hydroxylated α-cristobalite SiO2(101) surface with a single-silanol density of 4.9 OH/nm², etch step (*NH)2(*O)SiF + HF(g) + HF(g) → (*NH)(*O)SiF2···*NH2 + HF(g) (HF adding across the Si-N back bond, with a second HF as the proton's relay; NH in place of two of the site's O neighbours), 1.63 nm² cell / RPBE//r2SCAN+rVV10 (remark: not checked against measurements) / pre-reaction coadsorption energy of both molecules, negative when bound -0.51 eV / energy change of reaction, separated reactants to products after desorption 0.00 eV / most favorable ΔEr among the sites examined, with reactants and products both at infinite separation 0.03 eV / E(adsorbed products) − E(separated reactants) -0.36 eV
ruthenium interstitial in amorphous Hf2Si2O5N2, charge -1, mean over cells' lowest sites / r2SCAN (remark: this method missed its lab check; a learned potential made the glass) / minimum interatomic distance to Ru 2.15 Å